First-principles data

| crystal | space group | theory | result |
|---|---|---|---|
| Au$_{4}$CuMn | C2/m, monoclinic | r2SCAN meta-GGA | principal EFG component V$_{zz}$ at the Mn site -1.57 ×10²¹ V/m²; Mn quadrupolar asymmetry parameter η$_{Q}$ 0.49; Mn quadrupolar coupling constant C$_{Q}$ (absolute value) 12.6 MHz; highest Mn NQR frequency 3.61 MHz; principal EFG component V$_{zz}$ at the Cu site -1.15 ×10²¹ V/m²; Cu quadrupolar asymmetry parameter η$_{Q}$ 0.43 |
| ordered Cu$_{2}$Cd$_{0.5}$Zn$_{0.5}$SnS$_{4}$ | P$\bar{4}$2m, tetragonal | r2SCAN meta-GGA | bulk-to-shear modulus ratio 2.63; longitudinal sound velocity v$_{L}$ 4.89 km/s; transverse acoustic velocity 2.46 km/s; v$_{m}$ 2.75 km/s; characteristic Debye temperature Θ 300 K; minimum lattice contribution to the thermal conductivity 0.73 W/(m K) |
| IrCrTi2 | P4/mmm, #123 | r2SCAN meta-GGA | ⟨q$_{Bader}$⟩(Ti) 1.30 e; ⟨q$_{Bader}$⟩(Cr) -0.39 e; ⟨q$_{Bader}$⟩(Ir) -2.22 e |
| Mo$_{2}$Nb$_{2}$C$_{3}$ | C2/m, monoclinic | r2SCAN meta-GGA | DOS at the Fermi level 0.47 per eV per atom |
| Sn$_{3}$NiCa$_{3}$ | C2/m, monoclinic | r2SCAN meta-GGA | PDOS(E$_{F}$) of calcium 3d orbitals per eV per atom of Ca 0.24; PDOS(E$_{F}$) of nickel 3d orbitals per eV per atom of Ni 0.58; PDOS(E$_{F}$) of tin 5s orbitals per eV per atom of Sn 0.019; PDOS(E$_{F}$) of tin 5p orbitals per eV per atom of Sn 0.33 |
| Li4Co3Fe(PO4)4 | Pm | r²SCAN+U | principal EFG component V$_{zz}$ at the Fe site 17.1 ×10²¹ V/m²; Fe quadrupolar asymmetry parameter η$_{Q}$ 0.38 |
| YB$_{3}$O$_{6}$ | Ibam, orthorhombic | r2SCAN meta-GGA | elastic tensor component C$_{11}$ 217 GPa; elastic tensor component C$_{12}$ 75.1 GPa; elastic tensor component C$_{13}$ 72.0 GPa; elastic tensor component C$_{22}$ 282 GPa; elastic tensor component C$_{23}$ 151 GPa; elastic tensor component C$_{33}$ 353 GPa |
| C$_{9}$H$_{15}$ClN$_{2}$O$_{3}$ | P2$_{1}$, monoclinic | r²SCAN+rVV10 | ΔE$_{f}$ -0.41 eV/atom |
| AlAu$_{2}$BaGe | P4/nmm, tetragonal | r2SCAN meta-GGA | ⟨q$_{Bader}$⟩(Ba) 1.29 e; ⟨q$_{Bader}$⟩(Au) -1.43 e; ⟨q$_{Bader}$⟩(Al) 1.53 e; ⟨q$_{Bader}$⟩(Ge) 0.04 e |
| Ni$_{3}$Na$_{3}$IO$_{8}$ | R$\bar{3}$m, rhombohedral | r²SCAN+U | ΔE$_{f}$ -1.26 eV/atom |
| Ba3Co(CN)3 | P63/m | r2SCAN meta-GGA | principal EFG component V$_{zz}$ at the Ba site 11.6 ×10²¹ V/m²; Ba quadrupolar asymmetry parameter η$_{Q}$ 0.38; Ba quadrupolar coupling constant C$_{Q}$ (absolute value) 66.2 MHz; highest Ba NQR frequency 33.9 MHz; principal EFG component V$_{zz}$ at the Co site 1.50 ×10²¹ V/m²; Co quadrupolar asymmetry parameter η$_{Q}$ 0.00 |
| In$_{2}$AuSr$_{2}$ | C2/m, monoclinic | r2SCAN meta-GGA | ħω_p (intraband, unscreened) 2.80 eV; lowest unscreened intraband plasma energy over electric-field directions 1.84 eV; lowest volume plasmon energy E$_{p}$ 10.23 eV; negative of the ratio of the real to the imaginary part of the permittivity at 633 nm 0.16; solar energy absorption of an opaque layer 43 %; daylight transmittance of a 10 nm film 33 % |
| Cu$_{2}$BaSe$_{2}$ | P$\bar{3}$m1, trigonal | r²SCAN + spin-orbit coupling | spin-orbit split-off energy 0.13 eV; hole-band spin splitting 0.00 meV; spin-splitting parameter α of the valence band 0.00 eV Å; spin-orbit-induced spin splitting in the conduction band 0.00 meV; linear spin-splitting coefficient of the conduction band 0.00 eV Å |
| Zn$_{2}$CuSr$_{2}$P$_{3}$ | P6$_{3}$/mmc, hexagonal | r2SCAN meta-GGA | shear modulus 49.1 GPa; E-modulus 120 GPa; Poisson's ratio ν 0.22; mass density 4.67 g cm⁻³; bulk modulus (K) 70.7 GPa; universal anisotropic index 0.16 |
| Zn$_{3}$Cu$_{12}$Si | P4/mmm, tetragonal | r2SCAN meta-GGA | average Bader volume per Cu atom 11.8 Å3; average Bader volume per Zn atom 11.7 Å3; average Bader volume per Si atom 13.2 Å3 |
| WMo2O6 | P42/mnm | r²SCAN+U | basal-plane hole effective mass 2.0 m₀; m*$_{h}$,∥c 10 m₀ |